Calculated properties

ordered FrCl0.25Br0.75 [Pm-3m] | DD-RSH-CAM | theoretical widest gap in the density of states around E_F: 7.141 eV | theoretical E_gap (HOMO-LUMO): 7.141 eV
Zn3Al2S5Se [R3] | SCAN0 | theoretical widest gap in the density of states around E_F: 4.450 eV | theoretical E_gap (HOMO-LUMO): 4.450 eV